Cr3Fe2Al6 (Immm, no. 71) / MACE-MPA-0 (machine-learned potential) (remark: doubtful: the cell and its end members may not have kept one structure) / enthalpy of mixing ΔH_mix from the Immm end members Fe5Al6 and Cr5Al6 68.78 meV per atom